DFT results

amorphous In-Ga-Zn oxide (In:Ga:Zn = 2:1:2), defect-free, quenched sample 7 / r²SCAN ΔSCF (remark: such values missed their lab check; a learned potential made the glass) / offset of the average oxygen 1s minus indium 3d binding-energy difference from the crystalline In2O3 value 0.15 eV / Δ[E_B(O 1s) − E_B(Ga 2p)] (mean binding energies, relative to crystalline β-Ga2O3) -0.39 eV / offset of the average oxygen 1s minus zinc 2p binding-energy difference from the crystalline ZnO value -0.40 eV
amorphous In-Ga-Zn-O (In:Ga:Zn = 1:1:4), no defects / HSE06 ΔSCF on r²SCAN geometries (remark: such values missed their lab check; a learned potential made the glass) / ΔΔE_B(O 1s − In 3d), atom-averaged, relative to crystalline In2O3, highest of 6 quenched samples 0.15 eV / sample-to-sample variation (1σ) of the shift in the average O 1s minus In 3d binding-energy separation for 6 quenched samples 0.05 eV / shift in mean E_B(O 1s) − E_B(Zn 2p) with respect to crystalline ZnO, mean over 6 quenched samples -0.26 eV / Δ(mean ΔBE O 1s − Zn 2p) vs crystalline ZnO, lowest among 6 quenched samples -0.37 eV / ΔΔE_B(O 1s − Zn 2p), atom-averaged, relative to crystalline ZnO, highest of 6 quenched samples -0.12 eV / sample-to-sample variation (1σ) of the shift in the average O 1s minus Zn 2p binding-energy separation for 6 quenched samples 0.1 eV